According to optB88-vdW//rev-vdW-DF2, the reaction acac* + H2O* → Hacac* + OH* on Ru(10-15) (Hacac: acetylacetone (enol), acac: acetylacetonate) (remark: not checked against measurements) has an energy change of the surface reaction, each species adsorbed on its own of -0.22 eV.